DFT results

## indium gallium aluminum phosphide (InGa₃AlP₅) [R3m], biaxially strained by +2.25% in the (0001) plane
DFT (r2SCAN) results
orientationally averaged effective hole mass (harmonic average): 0.270 m₀
elastic strain energy: 12.01 meV per atom
average in-plane stress (σ_xx + σ_yy)/2 (tensile > 0): 3.857 GPa

## Ga2AlP2As [I-4m2]
DFT (PBE) results
orientationally averaged effective hole mass (harmonic average): 0.199 m₀

## tin zirconium nitride (SnZr₅N₈) [R3̄m]
DFT (PBE) results
orientationally averaged effective hole mass (harmonic average): 0.620 m₀

## orthorhombic tridymite (SiO2) [C2221]
DFT (LDA) results
remark: doubtful
orientationally averaged effective hole mass (harmonic average): 2.241 m₀

## Al4P3As [R3m], -0.5% uniaxial strain along [11-20]
DFT (PBEsol) results
orientationally averaged effective hole mass (harmonic average): 0.418 m₀
elastic strain energy: 0.210 meV per atom
tension-positive uniaxial stress: -0.597 GPa

## Mg2CdZn5Se8 [R3m], -1% biaxial strain in the (0001) plane
DFT (PBE) results
orientationally averaged effective hole mass (harmonic average): 0.433 m₀
elastic strain energy: 1.737 meV per atom
average in-plane stress (σ_xx + σ_yy)/2 (tensile > 0): -1.024 GPa

## ordered CuCl₀.₂₅I₀.₇₅ [Cm], under an applied pressure of 1 GPa
DFT (PBEsol) results
orientationally averaged effective hole mass (harmonic average): 0.468 m₀

## Bi4O3S3 [C2]
PBE+D3(BJ) results
orientationally averaged effective hole mass (harmonic average): 0.496 m₀